We ran scalar-relativistic r²SCAN on an isolated neutral Te–Ir atom pair (lowest electronic state found, unrestricted calculation) and found that its N↑ − N↓ at 0.4 Å separation is 1, its N↑ − N↓ at 0.45 Å separation is 1, its N↑ − N↓ at 0.5 Å separation is 1, its N↑ − N↓ at 0.7 Å separation is 1, its N↑ − N↓ at 0.8 Å separation is 1 and its N↑ − N↓ at 0.9 Å separation is 1.
When an isolated pair of neutral B and P atoms (lowest electronic state found, spin-unrestricted) is calculated with scalar-relativistic r²SCAN, the N↑ − N↓ at 0.35 Å separation is 0.00, the N↑ − N↓ at 0.4 Å separation is 0.00, the N↑ − N↓ at 0.45 Å separation is 0.00, the N↑ − N↓ at 0.5 Å separation is 0.00, the N↑ − N↓ at 0.6 Å separation is 0.00 and the N↑ − N↓ at 0.7 Å separation is 0.00.
We ran scalar-relativistic r²SCAN on an isolated neutral H–Co atom pair (lowest electronic state found, unrestricted calculation) and found that its N↑ − N↓ at 0.6 Å separation is 2, its N↑ − N↓ at 0.7 Å separation is 2, its N↑ − N↓ at 0.8 Å separation is 2, its N↑ − N↓ at 0.9 Å separation is 2, its N↑ − N↓ at 1 Å separation is 2 and its N↑ − N↓ at 1.1 Å separation is 2.
When an isolated neutral He–La atom pair (lowest electronic state found, unrestricted calculation) is calculated with scalar-relativistic MP2 (remark: unlike r2SCAN's), the N↑ − N↓ at 1.6 Å separation is 1, the N↑ − N↓ at 1.8 Å separation is 1, the N↑ − N↓ at 2 Å separation is 1, the N↑ − N↓ at 2.2 Å separation is 1, the N↑ − N↓ at 2.4 Å separation is 1 and the N↑ − N↓ at 2.6 Å separation is 1.
We ran scalar-relativistic r²SCAN on an isolated neutral Xe–Pb atom pair (lowest electronic state found, unrestricted calculation) and found that its N↑ − N↓ at 2.8 Å separation is 2, its N↑ − N↓ at 3 Å separation is 2 and its N↑ − N↓ at 3.25 Å separation is 2.
We ran scalar-relativistic r²SCAN on an isolated pair of neutral Cr and Sr atoms (lowest electronic state found, spin-unrestricted) (remark: spin-contaminated, so the true ground state's may differ) and found that its N↑ − N↓ at 2.2 Å separation is 4.
When an isolated neutral Y–Pd atom pair (lowest electronic state found, unrestricted calculation) is calculated with scalar-relativistic r²SCAN, the N↑ − N↓ at 0.3 Å separation is 3, the N↑ − N↓ at 0.35 Å separation is 1, the N↑ − N↓ at 0.45 Å separation is 3, the N↑ − N↓ at 0.5 Å separation is 1, the N↑ − N↓ at 0.6 Å separation is 3 and the N↑ − N↓ at 0.7 Å separation is 3.
When an isolated neutral Tl–Bi atom pair (lowest electronic state found, unrestricted calculation) is calculated with scalar-relativistic PBE0 (remark: unlike r2SCAN's), the N↑ − N↓ at 0.45 Å separation is 2 and the N↑ − N↓ at 2.2 Å separation is 0.00.